Calculated properties

| Compound | Method | Remark | Result |
|---|---|---|---|
| Cmcm NiB(110) on Pnma LaRhO3(001) | r2SCAN+rVV10 | this method failed a lab check: work of separation | ideal work of separation 2.61 J/m² |
| M'-type GdTaO$_{4}$ (001)/cubic SiGe (110) junction | r2SCAN+rVV10 | - | ideal work of separation 0.988 J/m²; shortest nearest-neighbor distance across the interface 1.67 angstrom; interface dipole Δ -0.810 eV |
| cubic La$_{2}$Hf$_{2}$O$_{7}$ (110)/monoclinic LaTaO$_{4}$ (100) junction, fit 2 | r2SCAN+rVV10 | - | ideal work of separation 1.31 J/m²; shortest nearest-neighbor distance across the interface 2.10 angstrom; interface dipole Δ -0.402 eV |
| hexagonal Zr (10$\bar{1}$0)/orthorhombic PdSi (101) junction | r2SCAN+rVV10 | - | ideal work of separation 3.39 J/m²; shortest nearest-neighbor distance across the interface 2.64 angstrom; work function difference (film minus the substrate) -1.12 eV |
| Im-3m Li(111) on P6222 NbGe2(0001) | r2SCAN+rVV10 | - | ideal work of separation 2.11 J/m²; shortest nearest-neighbor distance across the interface 2.48 angstrom; work function difference (film minus the substrate) -1.39 eV |
| I-42d CdSnAs2(101) on P42/mnm SnO2(110) | r2SCAN+rVV10 | - | ideal work of separation 0.683 J/m²; shortest nearest-neighbor distance across the interface 2.28 angstrom; interface dipole Δ -1.04 eV |
| cubic FeCo (110)/AlB2-type ThNi$_{2}$ (10$\bar{1}$0) junction | r2SCAN+rVV10 | - | ideal work of separation 4.56 J/m²; shortest nearest-neighbor distance across the interface 2.32 angstrom; work function difference (film minus the substrate) 0.287 eV |
| 3C-Ag (110)/rhombohedral RbSmS$_{2}$ (10$\bar{1}$4) junction | r2SCAN+rVV10 | this method failed a lab check: work of separation | ideal work of separation 0.986 J/m² |
| orthorhombic TiGe$_{2}$ (111)/rhombohedral NiS (11$\bar{2}$0) junction | r2SCAN+rVV10 | - | ideal work of separation 1.72 J/m²; shortest nearest-neighbor distance across the interface 2.28 angstrom; work function difference (film minus the substrate) -1.20 eV |
| wurtzite-stannite Cu$_{2}$HgSiS$_{4}$ (010)/NaCl-type LiI (111) junction | r2SCAN+rVV10 | - | ideal work of separation 0.351 J/m²; shortest nearest-neighbor distance across the interface 2.49 angstrom; interface dipole Δ 0.604 eV |
| body-centered cubic Na (100)/hexagonal KSnAs (10$\bar{1}$0) junction | r2SCAN+rVV10 | this method failed a lab check: work of separation | ideal work of separation 0.738 J/m² |
| rhombohedral NaHoS$_{2}$ (10$\bar{1}$4)/cubic PtP$_{2}$ (110) junction, fit 2 | r2SCAN+rVV10 | - | ideal work of separation 0.754 J/m²; shortest nearest-neighbor distance across the interface 2.16 angstrom; interface dipole Δ -1.40 eV |
| tetragonal CuBSe$_{2}$ (110)/rhombohedral Bi$_{2}$Te$_{2}$Se (0001) junction | r2SCAN+rVV10 | - | ideal work of separation 0.246 J/m²; shortest nearest-neighbor distance across the interface 3.45 angstrom; interface dipole Δ -0.0443 eV |
| tetragonal LaOCl (001)/cubic BaSnO$_{3}$ (100) junction, fit 2 | r2SCAN+rVV10 | - | ideal work of separation 0.349 J/m²; shortest nearest-neighbor distance across the interface 2.91 angstrom; interface dipole Δ -0.340 eV |
| hexagonal Zn (0001)/orthorhombic CrB (111) junction | r2SCAN+rVV10 | - | ideal work of separation 2.28 J/m²; shortest nearest-neighbor distance across the interface 2.15 angstrom; work function difference (film minus the substrate) -0.864 eV |
| hexagonal Cr$_{2}$AlC (0001)/α-Ti$_{3}$AlC$_{2}$ (0001) junction | r2SCAN+rVV10 | - | ideal work of separation 5.08 J/m²; shortest nearest-neighbor distance across the interface 2.46 angstrom; work function difference (film minus the substrate) 0.0454 eV |
| hexagonal Ti (10$\bar{1}$0)/hexagonal Mg (10$\bar{1}$1) junction | r2SCAN+rVV10 | - | ideal work of separation 2.56 J/m²; shortest nearest-neighbor distance across the interface 2.84 angstrom; work function difference (film minus the substrate) 0.210 eV |
| MoS$_{2}$ bilayer | r2SCAN+rVV10 | this method failed a lab check: work of separation | W$_{sep}$ 0.346 J/m² |
| cubic perovskite RbGeI$_{3}$ (100)/monoclinic Ga$_{2}$O$_{3}$ (100) junction | r2SCAN+rVV10 | - | ideal work of separation 0.227 J/m²; shortest nearest-neighbor distance across the interface 2.89 angstrom; interface dipole Δ 0.00953 eV |
| tetragonal HfSiS (001)/rhombohedral NaInS$_{2}$ (10$\bar{1}$4) junction | r2SCAN+rVV10 | this method failed a lab check: work of separation | ideal work of separation 0.319 J/m² |
| orthorhombic Pt$_{2}$Ge$_{3}$ (100)/tetragonal MoSi$_{2}$ (101) junction | r2SCAN+rVV10 | - | ideal work of separation 2.50 J/m²; shortest nearest-neighbor distance across the interface 2.31 angstrom; work function difference (film minus the substrate) -0.489 eV |
| Fddd TiSi2(111) on P63mc AlN(10-10) | r2SCAN+rVV10 | this method failed a lab check: work of separation | ideal work of separation 1.81 J/m² |
| tetragonal VNi$_{3}$ (001)/fcc Cu (110) junction, fit 4 | r2SCAN+rVV10 | - | ideal work of separation 3.79 J/m²; shortest nearest-neighbor distance across the interface 2.25 angstrom; work function difference (film minus the substrate) 0.307 eV |
| rhombohedral Ni$_{3}$S$_{2}$ (01$\bar{1}$2)/tetragonal CuAlS$_{2}$ (101) junction | r2SCAN+rVV10 | this method failed a lab check: work of separation | ideal work of separation 0.767 J/m² |